At the DFT-r2SCAN level, an O vacancy with added 2 H near the interface of amorphous Al2O3 on ZnO(11-20) (0.5 Å into the amorphous Al2O3 from interface 1) (remark: one site in one model; one charge is only metastable; the same calculation in HSE06 missed its lab check) shows an E$_{t}$ − E$_{v}$ (+2/0), ZnO of 2.36 eV.